Within r²SCAN, tetragonal ScInAl2N4 (P4/mmm) is found to have a mass density of 5.373 g/cm^3, an average distance from each atom to its closest neighbor of 2.178 angstrom, a lattice parameter a of 4.375 angstrom, a cell length c of 4.356 angstrom and a mean distance between the aluminum site and the 6 closest atoms of 2.184 angstrom.
Within PBEsol, tetragonal MnPtP (P4/nmm) is found to have a mass density of 11.46 g/cm^3, an average distance from each atom to its closest neighbor of 2.233 angstrom, a lattice parameter a of 3.691 angstrom, a cell length c of 5.979 angstrom and a mean distance between the platinum site and the 8 closest atoms of 2.547 angstrom.
Within PBEsol, cubic NbMoRuPt (F-43m) is found to have a mass density of 13.18 g/cm^3, an average distance from each atom to its closest neighbor of 2.707 angstrom, a lattice parameter a of 6.252 angstrom and a mean distance between the platinum site and the 8 closest atoms of 2.707 angstrom.
cubic W2CrMn (Fm-3m) was studied in r²SCAN, where its mass density equals 14.68 g/cm^3, its average distance from each atom to its closest neighbor equals 2.593 angstrom, its lattice parameter a equals 5.988 angstrom and its mean distance between the tungsten site and the 8 closest atoms equals 2.593 angstrom.
tetragonal TaRh2 (I41/amd) was studied in r²SCAN, where its mass density equals 14.32 g/cm^3, its average distance from each atom to its closest neighbor equals 2.688 angstrom, its lattice parameter a equals 3.859 angstrom, its cell length c equals 24.10 angstrom and its shortest interatomic distance involving Rh equals 2.666 angstrom.
monoclinic La8W2Te4SeS (C2/m) was studied in r²SCAN, where its mass density equals 6.840 g/cm^3, its average distance from each atom to its closest neighbor equals 2.993 angstrom, its lattice parameter a equals 15.48 angstrom, its b-axis length equals 8.597 angstrom, its cell length c equals 9.406 angstrom and its lattice angle β of the conventional cell equals 125.5 deg.
SmAuO2 (R-3m) was studied in PBEsol, where its mass density equals 9.164 g/cm^3, its average distance from each atom to its closest neighbor equals 2.071 angstrom, its lattice parameter a equals 3.667 angstrom, its cell length c equals 17.71 angstrom and its mean distance between the gold site and the 2 closest atoms equals 1.985 angstrom.
Within r²SCAN, HfIrIn5 (P4/mmm) is found to have a mass density of 10.33 g/cm^3, an average distance from each atom to its closest neighbor of 2.847 angstrom, a lattice parameter a of 4.583 angstrom, a cell length c of 7.234 angstrom and an average distance from the In site to its first coordination shell of 3.100 angstrom.
Within r²SCAN+D3(BJ), rhombohedral In2O (indium suboxide) (R-3m) is found to have a mass density of 6.859 g/cm^3, an average distance from each atom to its closest neighbor of 2.410 angstrom, a lattice parameter a of 3.172 angstrom, a cell length c of 40.95 angstrom and a mean distance between the indium site and the 3 closest atoms of 2.413 angstrom. Experiment gives In2O (phase not stated) a density of 6.99 g/cm³.
Within r²SCAN, monoclinic Al5Ga3N6Sb2 (Cm) is found to have a mass density of 4.873 g/cm^3, an average distance from each atom to its closest neighbor of 2.007 angstrom, a lattice parameter a of 11.24 angstrom, a b-axis length of 6.665 angstrom, a cell length c of 8.202 angstrom and a lattice angle β of the conventional cell of 131.8 deg.
monoclinic Ba3Al2GeSi (C2/m) was studied in r²SCAN, where its mass density equals 4.227 g/cm^3, its average distance from each atom to its closest neighbor equals 2.974 angstrom, its lattice parameter a equals 6.725 angstrom, its b-axis length equals 19.99 angstrom, its cell length c equals 6.725 angstrom and its lattice angle β of the conventional cell equals 99.98 deg.
Within r²SCAN, tetragonal Be12Ta (I4/mmm) is found to have a mass density of 4.283 g/cm^3, an average distance from each atom to its closest neighbor of 2.162 angstrom, a lattice parameter a of 7.302 angstrom, a cell length c of 4.205 angstrom and a mean distance between the tantalum site and the 20 closest atoms of 2.680 angstrom. Experiment gives it a density of 4.18 g/cm³ (X-ray density) and a = 7.334, c = 4.267 Å (ThMn12 type).
trigonal LaHBrI (P3m1) was studied in r²SCAN+D3(BJ), where its mass density equals 5.202 g/cm^3, its average distance from each atom to its closest neighbor equals 2.777 angstrom, its lattice parameter a equals 4.158 angstrom, its cell length c equals 29.57 angstrom and its mean distance between the lanthanum site and the 3 closest atoms equals 2.401 angstrom.
Within r²SCAN, Co2Sn3 (P-3m1) is found to have a mass density of 8.973 g/cm^3, an average distance from each atom to its closest neighbor of 2.625 angstrom, a lattice parameter a of 4.400 angstrom, a cell length c of 5.233 angstrom and an average distance from the Sn site to its first coordination shell of 2.843 angstrom.
Within r²SCAN, monoclinic GeS2 (germanium disulfide) (P21/c) is found to have a mass density of 3.086 g/cm^3, an average distance from each atom to its closest neighbor of 2.230 angstrom, a lattice parameter a of 7.647 angstrom, a b-axis length of 7.947 angstrom, a cell length c of 14.92 angstrom and a lattice angle β of the conventional cell of 103.1 deg. In the lab, GeS2 (orthorhombic, Fdd2) shows a density of 2.94 g/cm³ (287 K).
cubic MnCo2Al (Fm-3m) ((001) plane strained biaxially by -1.5%) was studied in PBEsol, where its mass density equals 7.549 g/cm^3, its average distance from each atom to its closest neighbor equals 2.426 angstrom, its shortest bond length from Al to its first coordination sphere equals 2.426 angstrom, its longest center-to-vertex distance in the Al coordination polyhedron equals 2.426 angstrom and its strain component in the direction normal to (001) equals 1.866 %.
Within r²SCAN, tetragonal VRuCoIn (P4mm) is found to have a mass density of 9.430 g/cm^3, an average distance from each atom to its closest neighbor of 2.570 angstrom, a lattice parameter a of 3.019 angstrom, a cell length c of 6.295 angstrom and a mean distance between the indium site and the 14 closest atoms of 2.905 angstrom.
Within r²SCAN, Ca2MgSi2Se7 (P-421m) is found to have a mass density of 3.606 g/cm^3, an average distance from each atom to its closest neighbor of 2.390 angstrom, a lattice parameter a of 10.11 angstrom, a cell length c of 6.429 angstrom and an average distance from the Se site to its first coordination shell of 2.274 angstrom.
tetragonal Ni7AlGe2 (I4/mmm) was studied in r²SCAN, where its mass density equals 7.898 g/cm^3, its average distance from each atom to its closest neighbor equals 2.357 angstrom, its lattice parameter a equals 3.688 angstrom, its cell length c equals 18.03 angstrom and its average distance from the Ni site to its first coordination shell equals 2.534 angstrom.
rhombohedral LiCoSe2 (R-3m) was studied in r²SCAN, where its mass density equals 5.527 g/cm^3, its average distance from each atom to its closest neighbor equals 2.491 angstrom, its lattice parameter a equals 3.561 angstrom, its cell length c equals 18.37 angstrom and its mean distance between the cobalt site and the 6 closest atoms equals 2.410 angstrom.
orthorhombic Ti6CrOsRu4 (Immm) was studied in PBEsol, where its mass density equals 9.210 g/cm^3, its average distance from each atom to its closest neighbor equals 2.617 angstrom, its lattice parameter a equals 4.302 angstrom, its b-axis length equals 6.068 angstrom, its cell length c equals 12.90 angstrom and its mean distance between the titanium site and the 14 closest atoms equals 2.806 angstrom.
tetragonal Ti2IrPtNi2Ga2 (P-4m2) was studied in r²SCAN, where its mass density equals 11.18 g/cm^3, its average distance from each atom to its closest neighbor equals 2.611 angstrom, its lattice parameter a equals 4.371 angstrom, its cell length c equals 5.751 angstrom and its mean distance between the gallium site and the 8 closest atoms equals 2.616 angstrom.
Within rVV10, monoclinic C6H2I4 (P21/c) is found to have a mass density of 3.900 g/cm^3, an average distance from each atom to its closest neighbor of 1.541 angstrom, a lattice parameter a of 4.286 angstrom, a b-axis length of 11.79 angstrom, a cell length c of 10.08 angstrom and a lattice angle β of the conventional cell of 103.7 deg.
tetragonal Ba2RuMgN (P4/mmm) was studied in r²SCAN, where its mass density equals 5.194 g/cm^3, its average distance from each atom to its closest neighbor equals 2.643 angstrom, its lattice parameter a equals 5.882 angstrom, its cell length c equals 3.826 angstrom and its mean distance between the magnesium site and the 22 closest atoms equals 4.045 angstrom.
Ti3GaC (Pm-3m) was studied in r²SCAN, where its mass density equals 5.250 g/cm^3, its average distance from each atom to its closest neighbor equals 2.245 angstrom, its lattice parameter a equals 4.146 angstrom and its mean distance between the gallium site and the 12 closest atoms equals 2.932 angstrom.
trigonal BaFeSO6 (P312) was studied in r²SCAN, where its mass density equals 4.718 g/cm^3, its average distance from each atom to its closest neighbor equals 1.803 angstrom, its lattice parameter a equals 4.768 angstrom, its cell length c equals 5.744 angstrom and its mean distance between the sulfur site and the 6 closest atoms equals 1.672 angstrom.
Ag3Ge (P63/mmc) was studied in r²SCAN, where its mass density equals 9.472 g/cm^3, its average distance from each atom to its closest neighbor equals 2.884 angstrom, its lattice parameter a equals 5.855 angstrom, its cell length c equals 4.680 angstrom and its mean distance between the silver site and the 12 closest atoms equals 2.907 angstrom.
Within r²SCAN, triclinic La2PdAuAg4 (P1) (P1 atomic arrangement with 33% mixed pairs) is found to have a mass density of 9.726 g/cm^3, an average distance from each atom to its closest neighbor of 2.910 angstrom, a lattice parameter a of 8.090 angstrom, a b-axis length of 8.127 angstrom and a cell length c of 9.245 angstrom.
Within HSE06, monoclinic K3BSb2 (C2/c) is found to have a mass density of 2.741 g/cm^3, an average distance from each atom to its closest neighbor of 2.668 angstrom, a lattice parameter a of 10.40 angstrom, a b-axis length of 9.635 angstrom, a cell length c of 9.675 angstrom and a lattice angle β of the conventional cell of 111.8 deg.
tetragonal Fe7Pt (I4/mmm) was studied in PBEsol, where its mass density equals 10.31 g/cm^3, its average distance from each atom to its closest neighbor equals 2.461 angstrom, its lattice parameter a equals 4.043 angstrom, its cell length c equals 11.55 angstrom and its mean distance between the platinum site and the 8 closest atoms equals 2.524 angstrom.
cubic Sn7Te (Fm-3m) was studied in r²SCAN, where its mass density equals 7.130 g/cm^3, its average distance from each atom to its closest neighbor equals 3.405 angstrom, its lattice parameter a equals 9.630 angstrom and its mean distance between the tin site and the 12 closest atoms equals 3.405 angstrom.
Within r²SCAN+D3(BJ), C42H24N16Te2 (P-1) is found to have a mass density of 1.672 g/cm^3, an average distance from each atom to its closest neighbor of 1.194 angstrom, a lattice parameter a of 6.890 angstrom and a mean distance between the tellurium site and the 2 closest atoms of 1.657 angstrom.